compound; symmetry; method; shear modulus [GPa]; Young's modulus [GPa]; Poisson ratio; density [g/cm³]; hydrostatic bulk modulus [GPa]; universal anisotropy index
AgTiZr2; P4/mmm, #123; DFT-r2SCAN; 47.2; 124; 0.31; 6.99; 107; 0.81